At the DFT-LDA level, the (11-20) surface plane of trigonal BiGaCsH (P3m1, #156) (slab thickness = 13.6 Å) shows an electron affinity of 2.82 eV.
According to TPSS, the (100) surface of Al3PAs2 (Cmc21) (11.9 Å film) has an electron affinity of 3.79 eV.
At the HSE level, a (11-20) film of Gd2O3 (about 7 Å thick, with Ga for the outermost Gd) shows an electron affinity of 4.34 eV.
According to MGGAC, the (010) surface of Rb2Se5 (C2/m) (17.0 Å film) has an electron affinity of 3.16 eV.